DFT results

With rev-vdW-DF2, we obtain for Ti(CH3)Cl3 adsorbed on Al-terminated Al3Ti(110) an adsorption zero-point energy difference, adsorbed minus free state of 0.05 eV, a q$_{Bader}$(ads) of -1.74 e, a ΔΦ$_{ads}$ at an area of 1.4 nm² per adsorbate of 0.13 eV and a highest harmonic wavenumber of the adsorbate of 2998 cm⁻¹.

Calculations on cyclo-CH$_{2}$CH$_{2}$CH$_{2}$CH$_{2}$CHCH_ads at the Ir(100) surface with rev-vdW-DF2 yield an adsorption zero-point energy difference, adsorbed minus free state of -0.07 eV, a q$_{Bader}$(ads) of 0.01 e, a ΔΦ$_{ads}$ at an area of 1.19 nm² per adsorbate of -0.97 eV and a highest harmonic wavenumber of the adsorbate of 3002 cm⁻¹.

Calculations on Al(CH3)F2 adsorbed on Al-terminated NiAl(100) with rev-vdW-DF2 yield an adsorption zero-point energy difference, adsorbed minus free state of 0.01 eV, a q$_{Bader}$(ads) of -1.04 e, a ΔΦ$_{ads}$ at an area of 1.0 nm² per adsorbate of 0.07 eV and a highest harmonic wavenumber of the adsorbate of 3016 cm⁻¹.

With rev-vdW-DF2, we obtain for CF3CHCHC(CF3)O adsorbed on Al/Cu-terminated θ-CuAl2(101) (remark: the surface itself rearranges) an adsorption zero-point energy difference, adsorbed minus free state of 0.01 eV, a q$_{Bader}$(ads) of -1.65 e, a ΔΦ$_{ads}$ at an area of 1.88 nm² per adsorbate of 0.41 eV and a highest harmonic wavenumber of the adsorbate of 3095 cm⁻¹.

With rev-vdW-DF2, we obtain for cyclo[C(CH$_{2}$CH$_{3}$)(SiI$_{3}$)CHCHCHCH] on NiSi(010) with mixed Ni–Si termination (cell axes ordered b < a < c) an adsorption zero-point energy difference, adsorbed minus free state of 0 eV, a q$_{Bader}$(ads) of -1.29 e, a ΔΦ$_{ads}$ at an area of 1.73 nm² per adsorbate of -0.12 eV and a highest harmonic wavenumber of the adsorbate of 3089 cm⁻¹.

Calculations on Al/Ru-terminated RuAl(110) with adsorbed CH$_{2}$CNH with rev-vdW-DF2 yield an adsorption zero-point energy difference, adsorbed minus free state of 0.08 eV, a q$_{Bader}$(ads) of -0.92 e, a ΔΦ$_{ads}$ at an area of 1.01 nm² per adsorbate of -0.46 eV and a highest harmonic wavenumber of the adsorbate of 3352 cm⁻¹.

Calculations on adsorbed MoO$_{2}$I on Mo(111) with rev-vdW-DF2 (remark: a pose with a barely broken bond is lower; some starts fell apart, so it may be short-lived) yield an adsorption zero-point energy difference, adsorbed minus free state of 0.03 eV, a q$_{Bader}$(ads) of -1.76 e, a ΔΦ$_{ads}$ at an area of 1.2 nm² per adsorbate of 0.27 eV and a highest harmonic wavenumber of the adsorbate of 541 cm⁻¹.

Calculations on Ti(CH3)2Cp2 adsorbed on Si/Ti-terminated C54-TiSi2(131) (axes a < b < c) with rev-vdW-DF2 yield an adsorption zero-point energy difference, adsorbed minus free state of 0 eV, a q$_{Bader}$(ads) of -0.14 e, a ΔΦ$_{ads}$ at an area of 1.84 nm² per adsorbate of -0.89 eV and a highest harmonic wavenumber of the adsorbate of 3156 cm⁻¹.